{"compound": "SbB₃O₆", "space_group": "C2", "method": "HSE06", "theoretical VBM–CBM gap [eV]": 5.25}
{"compound": "AlBi₂O₅", "space_group": "P1", "system": "no spin", "method": "r2SCAN+U+rVV10", "average volume per atom [Å³ per atom]": 12.9}
{"compound": "IrOsTi₃", "space_group": "C2/m", "method": "r2SCAN", "maximum local magnetic moment [μ_B]": 1.00, "saturation magnetisation μ_0M_s [T]": 0.00, "Fermi-level spin polarization magnitude [%]": 0.00, "energy gain of the FM state over the most stable alternative spin configuration [meV per magnetic atom]": -31}
{"compound": "Ca₅P₈", "space_group": "C2/m", "method": "r2SCAN", "average volume per atom [Å³ per atom]": 22.5}